{"formula": "reaction Ru(acac)2(CO)2(g) + 5 H2(g) → Ru(s) + 6 CO(g) + 6 CH4(g)", "case": "acac: acetylacetonate", "xc": "CCSD(T) with measured sublimation enthalpies", "change in enthalpy on reaction, ΔH, at 298 K [eV]": -0.41}